| formula | symmetry | method | density of states within about 0.2 eV of the Fermi level [states/eV per atom] |
|---|---|---|---|
| La4Zn3Ga | R-3m | HISS | 0.904 |